Compound; Symmetry; Case; Method; Remark; Result
tantalum nitride; Fm3̄m; O randomly substituted for N, 2.9 per 100 lattice sites, or 6% of the N sites, atoms at rest, averaged over directions; r²SCAN + Kubo-Greenwood on PBEsol geometries; "not checked against measurements; unreliable and perhaps mostly an artifact, as the method gives even the perfect crystal a sizable resistivity; the perfect host distorts too; part may come from the host's own distortion"; "electrical resistivity in the T → 0 limit 38.4 μΩ·cm; ratio of residual resistivity ρ_0 to defect content 13 μΩ cm per % of sites"
WC; P-6m2; randomly placed N atoms on C sites, 2.9 per 100 lattice sites, or 6% of the C sites, atoms at rest, averaged over directions; r²SCAN + Kubo-Greenwood on PBEsol geometries; "not checked against measurements; over 15% unsure, as the sampled cells differ; the extrapolation to zero broadening is over 20% unsure; the cells have too few levels near the Fermi level for a sure extrapolation; may be somewhat high, as the method gives the perfect crystal a resistivity too"; "electrical resistivity in the T → 0 limit 4.7 μΩ·cm; ratio of residual resistivity ρ_0 to defect content 1.6 μΩ cm per % of sites"
AlIr; Pm3̄m; randomly distributed Al vacancies, 11.8 per 100 lattice sites, or 24% of the Al sites, atoms at rest, averaged over directions; r²SCAN + Kubo-Greenwood on PBEsol geometries; "not checked against measurements; spin-orbit coupling, which is left out, would probably raise it"; "electrical resistivity in the T → 0 limit 42.5 μΩ·cm; ratio of residual resistivity ρ_0 to defect content 3.6 μΩ cm per % of sites"
nickel monoaluminide; Pm3̄m; randomly distributed H interstitials, 6.1 per 100 lattice sites, atoms at rest, averaged over directions; r²SCAN + Kubo-Greenwood on PBEsol geometries; not checked against measurements; "electrical resistivity in the T → 0 limit 8.2 μΩ·cm; ratio of residual resistivity ρ_0 to defect content 1.3 μΩ cm per % of sites"
ditungsten nitride; I4₁/amd; O randomly substituted for N, 3.1 per 100 lattice sites, or 9% of the N sites, atoms at rest, averaged over directions; PBEsol + Kubo-Greenwood; not checked against measurements; "electrical resistivity in the T → 0 limit 27.9 μΩ·cm; ratio of residual resistivity ρ_0 to defect content 8.9 μΩ cm per % of sites"
titanium; P6₃/mmc; randomly distributed B interstitials, 6.2 per 100 lattice sites, atoms at rest, averaged over directions; LDA + Kubo-Greenwood on PBEsol geometries; not checked against measurements; "electrical resistivity in the T → 0 limit 138 μΩ·cm; ratio of residual resistivity ρ_0 to defect content 22 μΩ cm per % of sites"
pentatitanium trisilicide; P6₃/mcm; anti-site disordering, long-range order parameter 0.76, where 1 is ordered and 0 random, atoms at rest, averaged over directions; LDA + Kubo-Greenwood on PBEsol geometries; "not checked against measurements; may be somewhat high, as the method gives the perfect crystal a resistivity too; the host has few or slow carriers, so it may be off severalfold"; electrical resistivity in the T → 0 limit 191 μΩ·cm
PdAl as a non-crystalline solid; -; melt-quenched, atoms at rest; PBEsol + Kubo-Greenwood; "the same calculation in r2SCAN missed its lab check on glasses; a learned potential made the glass"; resistivity at 0 K 101 μΩ·cm
dinickel silicide; Pnma; Ni randomly substituted for Si, 12.0 per 100 lattice sites, or 36% of the Si sites, atoms at rest, averaged over directions; PBEsol + Kubo-Greenwood; "not checked against measurements; a cell changed shape, which a film might not allow"; "electrical resistivity in the T → 0 limit 61.0 μΩ·cm; ratio of residual resistivity ρ_0 to defect content 5.1 μΩ cm per % of sites"
RuAl; Pm-3m; randomly placed interstitial H atoms, 11.8 per 100 lattice sites, atoms at rest, averaged over directions; PBEsol + Kubo-Greenwood; not checked against measurements; "electrical resistivity in the T → 0 limit 8.5 μΩ·cm; ratio of residual resistivity ρ_0 to defect content 0.72 μΩ cm per % of sites"
cobalt disilicide; Fm3̄m; randomly distributed Co vacancies, 5.8 per 100 lattice sites, or 17% of the Co sites, atoms at rest, averaged over directions; PBEsol + Kubo-Greenwood; not checked against measurements; "electrical resistivity in the T → 0 limit 51.7 μΩ·cm; ratio of residual resistivity ρ_0 to defect content 8.9 μΩ cm per % of sites"
calcium monosilicide; Cmcm; randomly distributed Si vacancies, 6.2 per 100 lattice sites, or 12% of the Si sites, atoms at rest, averaged over directions; r²SCAN + Kubo-Greenwood on PBEsol geometries; "not checked against measurements; the host has few or slow carriers, so it may be off severalfold"; "electrical resistivity in the T → 0 limit 298 μΩ·cm; ratio of residual resistivity ρ_0 to defect content 48 μΩ cm per % of sites"